DFT results

## La2FeAlO6 (space group C2/m)
optB88-vdW results
total magnetic moment per atom: 0.50 Bohr magnetons per atom

## GeO2Sn (space group P4mm)
DFT (r2SCAN) results
incompressibility: 42 GPa